First-principles data

According to ωB97X-D3(BJ), the reactant complex of the gas-phase abstraction Ru(Me-amd)2(CO)2 + H → Ru(CH3NC(CH3)NCH2)(Me-amd)(CO)2 + H2 (doublet; Me-amd: N,N'-dimethylacetamidinate) has a molar entropy at 298 K and 1 bar referenced to the isolated reactants of -57.8 J/(mol K). At the HISS level, interstitial Ag near the interface of amorphous HfO2 on amorphous InGaZn4O7 (3.7 Å into the amorphous InGaZn4O7 from interface 2, bonded to 4 O at charge +5, bonded to 3 O + 3 Zn at charge +1, Fermi level at the VBM of amorphous InGaZn4O7, against fcc Ag) (remark: one site in one model; a hybrid's energy for a metal is a doubtful reference; not checked against measurements) shows a ΔH_f (q = +1) of -1.71 eV. At the HSE06 on r2SCAN+rVV10 geometries level, N:HfO2 (antipolar Pbca, N on 3.12% of anion sites, compensating V_O on 1.56% of O sites) (clamped to the polar phase's (001) plane at -2% biaxial strain, in its own lowest orientation, Hf32O61N2 cell) (remark: not checked against measurements) shows a computed band gap (counting any defect levels) of 4.7 eV. According to LAK on r2SCAN geometries, an O atom (bonded to 2 Ga and 1 Zn; 3.12 Å from the defect) at interstitial H (charge -1; as H on metal; nearest metals Zn at 1.7 Å, Ga at 1.7 Å, Zn at 2.6 Å, Ga at 3.2 Å and In at 3.3 Å) in a-InGaZnO (In:Ga:Zn = 1:1:2) (remark: such values missed their lab check; a learned potential made the glass; usually not the lowest form at this charge; includes a lasting rearrangement of the glass; the sign means little, as η is near 1) has a ¹⁷O NMR quadrupolar coupling parameter C_Q of -2.91 MHz. According to HSE06, Tc on Ti's site in rutile TiO2 (P42/mnm) (charge -2, spin 3/2, about Cs symmetry, nucleus: Ti with 6 O at 1.87 to 2.02 Å, 3.56 Å from the atom with the most spin) (remark: this charge is never the stable one) has an integrated spin magnetization in the atom's Voronoi volume of 0.103 electrons, a s-orbital spin population in the atom's PAW sphere of 0.002 electrons, an atomic p spin population ρ_p (PAW sphere) of 0.001 electrons and a d-orbital spin population in the atom's PAW sphere of 0.103 electrons. According to HSE06, an O vacancy in amorphous In-Zn oxide (In:Zn = 1:1) (mean over 3 sites with 4 In around the O site) (remark: a learned potential made the glass; not checked against measurements; the RPA puts such levels lower in energy; leaves out sites that trap nothing; some of its traps are shallow in r2SCAN, and may ionise in a larger cell) has an E_c − E(+2/0), both charge states taken after any downhill hop of -0.36 eV. According to r2SCAN, an O atom (bonded to 1 In and 2 Ga; 2.51 Å from the defect) at an O vacancy holding two H (charge 0; as two H on metals; the missing O was bonded to 2 Ga and 1 Zn; nearest metals Ga at 1.8 Å, Ga at 2.4 Å, Zn at 2.6 Å, Ga at 3.0 Å and Ga at 3.6 Å) in a-InGaZnO (In:Ga:Zn = 1:4:1) (remark: such values missed their lab check; a learned potential made the glass; includes a lasting rearrangement of the glass) has a ¹⁷O NMR quadrupolar coupling parameter C_Q of 4.81 MHz and an asymmetry parameter of the nuclear quadrupole interaction of 0.68. According to HSE06, N on O's site next to Sc on Hf's site in HfO2 (Pca21) (charge +3, spin 1/2, on the O site with 3 Hf at a mean 2.10 Å, about C1 symmetry, nucleus: Sc with 6 O at 1.96 to 2.27 Å and 1 N at 2.29 Å, part of the defect, 2.29 Å from the atom with the most spin) (remark: transition-metal guests' couplings missed their lab check; the electron may be partly the host's own) has a ⁴⁵Sc hyperfine tensor eigenvalue closest to zero of -12.4 MHz, an intermediate-magnitude principal value of the ⁴⁵Sc hyperfine tensor of -21.9 MHz, a principal ⁴⁵Sc hyperfine coupling constant (largest in magnitude) of -24.3 MHz and a core-polarization contribution to the ⁴⁵Sc isotropic hyperfine coupling constant of -1.25 MHz. At the rev-vdW-DF2 level, the band of the in-plane vibration of H bonded to three Ru (2 modes per cell) at the reacting site after the step Pt(MeCp)Me3 → C9H15Pt* + H* (Pt(MeCp)Me3 dissociates at a C-H bond of the ring's methyl) on clean Ru(0001) (1.0 nm² cell) (remark: not checked against measurements; the product may have lower forms) shows an I_IR per cell (E ⊥ surface) of 3.9 km/mol. According to rev-vdW-DF2, Al(hfac)(CH3) adsorbed on Al/Cu-terminated θ-CuAl2(101) (hfac: hexafluoroacetylacetonate) has a sum of net atomic Bader charges over the adsorbate of -1.14 e, a work function shift on adsorption at 1 adsorbate per 1.88 nm² of 0.17 eV and a top harmonic vibrational frequency of the adsorbed species of 3101 cm^-1. At the rev-vdW-DF2 level, CH3N(CH3)CHCH(ads) on CoSi2(110) with Co/Si termination (remark: this method missed its lab check) shows an E_form (ref. CH4(g), NH3(g), H2(g)) of 3.10 eV. According to DD-RSH-CAM, Mg in an interstitial position (Mg_i) in HfO4Zr (Cmmm, No. 65) (remark: a lower state may be missing; the carriers may be the host's own; this method missed its lab check) has a (2+/1+) thermodynamic transition level below the conduction band edge of 0.73 eV. At the HSE06 level, Li on C's site in C (Fd-3m) (charge -2, spin 1/2, about C3v symmetry, nucleus: C with 3 C at 1.47 to 1.50 Å and 1 Li at 1.70 Å, 2.8 Å from the atom with the most spin, mean of 3 alike) shows a smallest-magnitude principal value of the ¹³C hyperfine tensor of 11.5 MHz, a principal ¹³C hyperfine coupling constant of intermediate magnitude of 11.5 MHz, a ¹³C hyperfine principal value A_zz (largest in magnitude) of 39.5 MHz and a part of the ¹³C hyperfine constant a_iso due to core-electron spin polarization of -10.2 MHz. According to r2SCAN + SOC, CaIn4Ni (Cmcm, No. 63) (remark: not checked against measurements) has an a-axis Drude plasma energy squared of 35.2 eV², a b-axis Drude plasma energy squared of 17.2 eV² and a squared Drude plasma frequency (ħω_p)² along c of 23.6 eV². At the rev-vdW-DF2 level, the reaction NH3* → NH2* + H* on Ir(111) precovered with 2.9 PF3 per nm² (1.03 nm² cell) (remark: this method missed its lab check on clean surfaces' barriers) shows a transition-state energy relative to the adsorbed reactant of 1.36 eV, an activation barrier for the back reaction starting from separately adsorbed products of 0.95 eV and a difference in gas-referenced transition-state energy between the covered and clean surfaces (covered − clean) of 0.01 eV. According to DD-r2SCAN, a Pd-for-In substitution (Pd_In) in ZB InP (in its lowest form at each charge) (remark: the spin is unsure) has a lowest eigenvalue of the elastic dipole tensor in charge state -1, with the Fermi level at the VBM (positive for lattice expansion) of -8.2 eV, a median eigenvalue of P_ij for q = -1 and E_F = E_v (positive = lattice expansion) of -7.4 eV and a maximum principal elastic dipole, charge -1, E_F − E_VBM = 0 (positive for expansion) of -1.2 eV. According to HSE06, interstitial O next to interstitial O in β-Si3N4 (P63/m) (net spin 0 μB at charge -2 and 1 μB at charge -3, in a metastable form at charge -2) (remark: one charge is never the lowest (negative U); the pair isn't bound at some charges) has a (2-/3-) thermodynamic transition level above the valence band edge of 3.39 eV and a (2-/3-) thermodynamic transition level below the conduction band edge of 2.38 eV. At the r2SCAN+rVV10 level, the reaction Ga(CH3)2* + H* → GaCH3* + CH4(g) (elimination from an adsorbed fragment; the group's CH3 leaves with the other site's H) at two bonded surface atoms (Ge-Ga(CH3)2 and Ge-H) on otherwise H-terminated Si(110) (1.25 nm² cell) (remark: its k-points omit Γ, so the gap may be too wide) shows a highest occupied level of the slab relative to the vacuum level before the reaction of -5.06 eV, a vacuum-referenced LUMO level of the slab prior to the reaction of -3.03 eV and a position of the slab's highest filled level on the vacuum scale following the reaction and release of any volatile product of -4.61 eV. At the HSE06 level, a Mn-for-Sn substitution (Mn_Sn) in rutile O2Sn (P4_2/mnm, No. 136) (charge -1, spin 2, about C2h symmetry, nucleus: O with 2 Sn at 2.00 to 2.01 Å and 1 Mn at 2.12 Å, 2.12 Å from the atom with the most spin, mean of 2 alike) shows an atomic p spin population ρ_p (PAW sphere) of 0.031 electrons. According to r2SCAN, an additional Ge atom dissolved in a-SiC:H (42% H) (charge 0, mean over cells' lowest sites) (remark: not checked against measurements; the glass is a bond-switching model) has a solution energy relative to bulk Ge of 1.04 eV and a solution energy with a gas-phase Ge atom as reference of -2.84 eV. At the RPBE//r2SCAN+rVV10 level, the etch step (*O)2GeF2 + HF(g) + H2O(g) → (*O)GeF3 + *OH + H2O(g) (HF breaking the Ge-O back bond, with H2O as the proton's relay; once the site has reacted with 1 HF; Ge in place of the reacting Si atom) on α-cristobalite SiO2 cut along the (101) plane and hydroxylated to 4.9 Q³ Si–OH groups per nm² (1.63 nm² cell) (remark: not checked against measurements) shows a pre-reaction coadsorption energy of the two molecules (negative values indicate binding) of -0.82 eV, an overall reaction energy (isolated reactants to isolated products) of -0.27 eV, a ΔE (separated reactants → adsorbed products) of -0.48 eV and an E_des of the gaseous product of 0.21 eV. According to r2SCAN + defect scattering theory, an Al vacancy neighboring Ru in an interstitial position (V_Al–Ru_i) in Al3Ni2 (P-3m1, No. 164) (vacancy on the 1a Al site, in a hole beside the vacant site) (remark: not checked against measurements) has a direction-averaged residual resistivity per atomic percent in the dilute limit of 32.9 μΩ cm per at.%, a residual resistivity increase per at.% of defects along [100], dilute limit of 26.9 μΩ cm per at.% and a c-axis residual resistivity per atomic percent in the dilute limit of 45.0 μΩ cm per at.%. According to r2SCAN, an additional H atom in a-TaC (mean over cells) (remark: not checked against measurements; a learned potential made the glass) has a zero-point energy correction to the activation energy for permeation, H2(g) reference of 0.03 eV. According to PBEsol, the band of the Si-O stretch of O bonded to three Al and Si (mixed with the symmetric Al-O stretch of O bonded to three Al and Si; one mode per cell) at the reacting site after the step SiMe3Cl → SiMe3* + Cl* on pristine α-Al2O3(0001) (1.4 nm² cell) (remark: other bonds also changed, which the equation doesn't show; the product may have lower forms) has an average length of the bonds undergoing the stretching vibration of 1.744 Å. At the RPBE//rev-vdW-DF2 level, MoO2(acac)2 adsorbed on Mo(110) precovered with 1.7 acac per nm² (1.75 nm² cell, acac: acetylacetonate) (remark: the same calculation in rev-vdW-DF2 missed its lab check on clean surfaces; an adsorbed state may be short-lived; the search may have missed a lower arrangement of the layer) shows a weakening of adsorption relative to the clean surface (positive if weaker) of 1.54 eV. At the rev-vdW-DF2 level, an ordered monolayer of the phosphonic acid C11H25O3P (R-PO(OH)2 → RPO3H* + ½ H2, R = undecyl) on bare Au(111) (3.92 molecules per nm², 2 per cell) (remark: without the herringbone reconstruction) shows a number of tail bonds in the gauche conformation of 0 per cell, an average number of bonds anchoring the adsorbate to the surface of 2 per molecule and a mean bonding distance between oxygen in the molecule and gold in the surface of 2.30 Å. At the r2SCAN level, Co diffusion along the Σ13 (431)[-111] symmetric tilt grain boundary in fcc Cu (remark: this method missed its lab check) shows an E_m of the substitutional Co–Cu vacancy pair along [-111] of 1.31 eV and an E_m of the substitutional Co–Cu vacancy pair along [2-57] of 1.31 eV. At the HISS level, the V_O+H complex in a-InGaO with In:Ga = 2:1 (remark: a learned potential made the glass; not checked against measurements; in r2SCAN it would probably ionise first at some sites) shows a σ(E_m,min) over sites, metal-bound H → OH, q = +1 of 0.47 eV. At the HSE06 on r2SCAN geometries level, an In atom (bonded to 6 O; 3.25 Å from the defect) at interstitial H (charge -1; as H on metal; nearest metals Zn at 1.7 Å, Zn at 1.7 Å, Zn at 2.5 Å, Zn at 2.7 Å and In at 3.0 Å) in amorphous In-Ga-Zn oxide (In:Ga:Zn = 2:1:3) (remark: such values missed their lab check, which had only other elements; a learned potential made the glass; usually not the lowest form at this charge; includes a lasting rearrangement of the glass) shows a QCC C_Q for In-115 of 109 MHz. According to HSE06 on r2SCAN geometries, an O atom (bonded to 2 In and 1 Zn; 3.61 Å from the defect) at interstitial H (charge +1; as a hydroxyl; nearest metals Zn at 2.4 Å, Zn at 2.4 Å, Zn at 2.5 Å, Zn at 2.8 Å and Zn at 2.8 Å) in a-InZnO (In:Zn = 1:5) (remark: such values missed their lab check; a learned potential made the glass) has a ¹⁷O NMR quadrupolar coupling parameter C_Q of 5.20 MHz. According to DD-RSH-CAM, interstitial Cr in orthorhombic Sb2Se3 (Pnma) (remark: a lower state may be missing; this method missed its lab check on levels) has a PL band width W(300 K) for electron capture by the +3 state of 0.35 eV. At the rev-vdW-DF2 level, an ordered monolayer of the thiol C6H5F9S (R-SH → RS* + ½ H2, R = 1H,1H,2H,2H-perfluorohexyl) on bare (100) surface of TiN (2.8 molecules per nm², 1 per cell) shows a number of tail bonds in the gauche conformation of 0 per cell, an average number of bonds anchoring the adsorbate to the surface of 2 per molecule and a mean bonding distance between sulfur in the molecule and titanium in the surface of 2.63 Å.